Crystal & Space group & Case & Theory & Remark & Result \\
\hline
2H-WS2 & P63/mmc & +0.75% uniaxial strain along [11-20] & r²SCAN+rVV10 & - & energy relative to the unstrained structure 0.734 meV atom⁻¹; uniaxial stress σ (positive in tension) 1.761 GPa \\
InGa3Al2P6 & Cm & - & GGA-PBEsol & - & volume per atom 21.1 A^3/atom \\
MgZrN2 & R-3m & - & HSE06 & - & calculated smallest direct gap 3.224 eV \\
tetragonal CaMg2Pt3 & P4/mmm, #123 & at the lattice parameters of CaMg2Au3 & PET-OMat-S (machine-learned potential) & without LO-TO splitting & highest phonon wavenumber at q = 0 (without LO–TO splitting) 238 cm-1 \\
cubic Ba2IrNiO6 & Fm-3m, #225 & - & PET-OMat-S (machine-learned potential) & - & lowest optical phonon frequency at Γ (imaginary shown as negative) 103.5 cm-1 \\
cubic BaSrAuBi & F-43m, #216 & - & GGA-PBEsol & doubtful & orientationally averaged electronic relative permittivity εr,∞ 28.05; directionally averaged long-wavelength refractive index 5.296 \\
monoclinic Na2TlInI4 & P2/m, #10 & - & GGA-PBEsol & without LO-TO splitting & highest phonon wavenumber at q = 0 (without LO–TO splitting) 135 cm-1 \\
orthorhombic InGaAsBi & I2_12_12_1, #24 & - & r²SCAN & - & volume per atom 30.0 A^3/atom \\